Calculated properties

[DFT (r2SCAN)] cuprite dicopper oxide, (Na_Cu + Mg_Cu) complex, charge +1, atom: Na with 4 O at 2.23 to 2.32 Å and 5 Cu at 2.57 to 2.85 Å, part of the defect: Bader charge of Na (ground state) = 0.84 e